Calculated properties

formula  space group  case  theory  remark  isotropic hyperfine parameter a for ³³S [MHz]  anisotropic ³³S hyperfine parameter b (A∥ = a + 2b) [MHz]
BN  F-43m  S on N's site next to interstitial H, charge +1, spin 1/2, about Cs symmetry, nucleus: S with 4 B at 1.72 to 1.80 Å, part of the defect, 1.72 Å from the atom with the most spin  DD-PBE0 on HSE06 geometries  this charge is never the stable one; the isotropic part lacks core polarization  -14.6  -1.23
4H-carborundum  -  ($\mathrm{B_{Si}}$–$\mathrm{S_{C}}$) defect complex, 4H polytype, charge 0, spin 1/2, on the hexagonal site of C and the hexagonal site of Si, about Cs symmetry, nucleus: S with 1 B at 2.09 Å and 3 Si at 2.18 to 2.23 Å, part of the defect, 2.23 Å from the atom with the most spin  HSE06 hybrid DFT  the cell is far too small for this state; sensitive to the k-mesh; the isotropic part lacks core polarization  52.9  1.66
alpha-quartz silicon(IV) oxide  -  ($\mathrm{S_{O}}$–$\mathrm{F_{i}}$) defect complex, charge 0, spin 1/2, about C1 symmetry, nucleus: S with 1 Si at 2.09 Å, part of the defect and with the most spin  r²SCAN on HSE06 geometries  the isotropic part lacks core polarization  45.4  81.2
monoclinic zirconium(IV) oxide  -  point defect $\mathrm{S_{O}}$, charge -1, spin 1/2, on the O site with 3 Zr at a mean 2.09 Å, about C1 symmetry, nucleus: S with 4 Zr at 2.39 to 3.07 Å and 2 O at 2.69 to 2.72 Å, part of the defect, 2.42 Å from the atom with the most spin  PBEsol on HSE06 geometries  the isotropic part lacks core polarization  -2.63  -0.18
monoclinic hafnium(IV) oxide  #14  ($\mathrm{N_{O}}$–$\mathrm{S_{O}}$) defect complex, charge 0, spin 1/2, on the O site with 4 Hf at a mean 2.20 Å and the O site with 3 Hf at a mean 2.08 Å, about C1 symmetry, nucleus: S with 5 Hf at 2.43 to 3.07 Å, 1 N at 2.49 Å and 3 O at 2.62 to 2.72 Å, part of the defect, 2.49 Å from the atom with the most spin  DD-PBE0 on HSE06 geometries  this charge is never the stable one; the isotropic part lacks core polarization  64.2  40.9
C  Fd-3m  N on C's site next to S on C's site, charge 0, spin 1/2, about Cs symmetry, nucleus: S with 3 C at 1.67 to 1.77 Å, part of the defect and with the most spin  HSE06 hybrid DFT  this charge is never the stable one; the isotropic part lacks core polarization  5.27  22.3
α-quartz germanium(IV) oxide  -  point defect $\mathrm{S_{O}}$, charge +1, spin 1/2, about C1 symmetry, nucleus: S with 2 Ge at 2.26 to 2.28 Å, part of the defect and with the most spin  r²SCAN on HSE06 geometries  a lower, rearranged state exists; the isotropic part lacks core polarization  52.0  76.9